Computed values

hcp Mg, Sn_Mg, 1 of 36 replaced by LDA -> D(E) averaged from about 0.4 eV below to about 0.4 eV above E_F 0.338 states/eV per atom
U2CrN3 (Immm) by r²SCAN+SOC (remark: doubtful) -> D(E) averaged from about 0.4 eV below to about 0.4 eV above E_F 0.828 states/eV per atom, maximum atom-resolved spin moment 1.628 μB, highest atom-resolved orbital moment m_L in absolute value 0.964 μB
Rb2NiF5 (P4/mmm), neutral F interstitial, 32-atom cell by PBEsol -> D(E) averaged from about 0.4 eV below to about 0.4 eV above E_F 0.274 states/eV per atom
Bi₂Pd₉Pt (No. 123) by BEEF-vdW -> D(E) averaged from about 0.4 eV below to about 0.4 eV above E_F 0.979 states/eV per atom
Ga₂PdIrLa (No. 129) by PBEsol -> D(E) averaged from about 0.4 eV below to about 0.4 eV above E_F 0.720 states/eV per atom
HfZrSn2Se8 (P-1) by rMS-RPBEl -> D(E) averaged from about 0.4 eV below to about 0.4 eV above E_F 0.275 states/eV per atom
Ag8Ga (I4/mmm), neutral Ag vacancy (next to 10 Ag and 2 Ga), 27-atom cell by r2SCAN -> D(E) averaged from about 0.4 eV below to about 0.4 eV above E_F 0.282 states/eV per atom
Sn₂ReMoS₈ (No. 1), Sb_Sn (site 1 of 2), 1 of 6 replaced by optB88-vdW -> D(E) averaged from about 0.4 eV below to about 0.4 eV above E_F 0.332 states/eV per atom
Sc4Ir2Au (R-3m), Hf substituting for Sc (11-fold site), 1 in 16 by HSE06 -> D(E) averaged from about 0.4 eV below to about 0.4 eV above E_F 0.401 states/eV per atom
ordered Hf₀.₅Ti₁.₅Al (No. 164) by r²SCAN+SOC -> D(E) averaged from about 0.4 eV below to about 0.4 eV above E_F 0.920 states/eV per atom
Ti₅Se₄ (No. 87), Cl_Se, 1 of 12 replaced by PBEsol -> D(E) averaged from about 0.4 eV below to about 0.4 eV above E_F 0.704 states/eV per atom
Mo₂NiCrB₂ (No. 30) by HISS -> D(E) averaged from about 0.4 eV below to about 0.4 eV above E_F 0.366 states/eV per atom